First-principles data

CH3I on N-terminated ε-TaN(10-11)
functional: rev-vdW-DF2
smallest bond length between I of the adsorbate and Ta of the surface: 2.80 Å
C–H bond length in the adsorbate: 1.09 Å
C–I bond length in the adsorbate: 2.28 Å